First-principles data

Calculations on InCu3O2 (space group R-3m) (+1.2% biaxial strain in the (0001) plane) with CHGNet 0.3.0 (machine-learned potential) yield a strain energy of 0.808 meV per atom and a mean in-plane normal stress in the tension-positive convention of 0.733 GPa.
Calculations on Hf4CN3 (space group R-3m) (+3% uniaxial strain along [0001]) with PET-OMat-S (machine-learned potential) yield a strain energy of 10.82 meV per atom and a σ (uniaxial, tension positive) of 9.774 GPa.
With PET-OMAD-S+D3(BJ) (machine-learned potential), we obtain for Sc2Ga2Al3N7 (space group Cm) (-1.2% biaxial strain in the (001) plane) a strain energy of 4.369 meV per atom and a mean in-plane normal stress in the tension-positive convention of -6.426 GPa.
With DFT-PBE, we obtain for SnGeSi2O8 (space group C2) (+1% biaxial strain in the (010) plane) a strain energy of 0.097 meV per atom and a mean in-plane normal stress in the tension-positive convention of 0.381 GPa.
Calculations on LiZrNbAg (space group Pmm2) (+1% biaxial strain in the (100) plane) with DFT (r2SCAN) (remark: doubtful) yield a strain energy of 1.638 meV per atom.
Calculations on Ba2SrTi3O9 (space group P-3m1) (-2% uniaxial strain along [11-20]) with DFT-PBE yield a strain energy of 4.640 meV per atom and a σ (uniaxial, tension positive) of -5.658 GPa.
With DFT-PBE, we obtain for AlB2N3 (space group Imm2) (+1.5% shear strain between [010] and [001]) a strain energy of 1.469 meV per atom and a shearing stress of 4.256 GPa.
With PET-OMAD-S+D3(BJ) (machine-learned potential), we obtain for ordered Cd0.2Mg0.8S0.8Te0.2 (space group R3m) (+1% biaxial strain in the (0001) plane) a strain energy of 1.243 meV per atom and a mean in-plane normal stress in the tension-positive convention of 0.826 GPa.